First-principles data

PBEsol ΔSCF on r2SCAN geometries predicts that a missing zinc atom neighboring a tungsten-for-indium substitution in monoclinic InGaZnO₄ (IGZO) (#10) (Ga and Zn ordered in rows, charge +1, on the In site with 6 O at 2.17 to 2.23 Å, atom: W with 7 O at 1.82 to 2.39 Å, part of the defect) (remark: such values missed their lab check, which had only other elements; less sure, as charge may have moved towards the hole) has a W 4f core-level binding energy shift relative to substitutional W on the Ga site in charge state +3 of -0.71 eV.
PBEsol ΔSCF on r2SCAN geometries gives a vacancy of S next to a vacancy of S in 2H-WS2 (P63/mmc) (2H polytype, at the measured lattice, charge 0, atom: W with 4 S at 2.39 Å and 2 W at 2.83 Å, 2.3 Å from the defect) (remark: such values missed their lab check, which had only other elements) a ΔE_B(W 4f) relative to the perfect crystal of -0.13 eV.